Simulation summary

DFT (r2SCAN) gives ZnSe (F-43m) with P on 6.25% of the Se sites (1.4×10²¹ cm⁻³) (periodic array of neutral dopants, at the undoped r2SCAN lattice, site symmetry -43m) (remark: not checked against measurements) an average distance from P to its nearest neighbors of 2.310 Å, a displacement of the P atom from its ideal lattice site of 0.00 Å and a mean NN distance dNN of the replaced atom (undoped host) of 2.454 Å.